DFT-r2SCAN gives a Zn atom (bonded to 4 O; 2.42 Å from the defect) at interstitial H (charge -1; as a hydroxyl; nearest metals Zn at 2.4 Å, Zn at 2.4 Å, Ga at 2.7 Å, In at 3.0 Å and Zn at 3.4 Å) in amorphous InGaZnO4 of low density (5.24 g/cm³) (remark: such values missed their lab check; a learned potential made the glass; metals trap two of the electrons, and in HSE06 such forms are almost never as stable as charge +1; includes a lasting rearrangement of the glass) a C_Q (e²qQ/h) of ⁶⁷Zn of -18.7 MHz and an EFG asymmetry parameter η of 0.83.